First-principles data

Within r2SCAN+rVV10, the tetragonal P42/nmc phase of HfO₂ with Al (3.12% of cation sites) and Y (3.12% of cation sites), charge-balanced by vacancies on 1.56% of the O sublattice (fully relaxed, single Hf₃₀AlYO₆₃ SQS) (remark: the tetragonal cell is distorted, and is tetragonal only on average) is found to have an average Bader charge of Al of 2.57 e, an average Bader charge of Hf of 2.73 e, an average Bader charge of Y of 2.26 e and an average Bader charge of O of -1.38 e.